Simulation summary

SiO2 film on the Si(110) substrate, Si atom (bonded to 3 Si at 2.35 to 2.41 Å; 2.1 Å from the defect's centre; 3.0 Å into the Si from the interface) at a Si vacancy (charge -1; spin moment 1 μB; 4.8 Å into the Si from the interface) in a stack
functional: r2SCAN ΔSCF on HSE06 geometries
remark: atoms' shifts narrowly missed their lab check; one small model of the interface; the mean of any spin-split line; includes a move of the unpaired electrons, which photoemission may not show; the frozen core made Si's shifts 12% too large in test molecules
ΔBE(Si 2p) vs. the interior mean of defect-free Si: -1.02 eV